Simulation summary

HSE06 predicts that LaCdSi (space group P6_3/mmc, no. 194) has an elastic constant C33 of 86.99 GPa, an elastic constant C44 of 51.52 GPa, a Poisson's ratio (Hill average) of 0.226, a longitudinal speed of sound in a polycrystal of 4.657 km/s, a transverse speed of sound in a polycrystal of 2.772 km/s and an elastic Debye temperature of 312.5 K.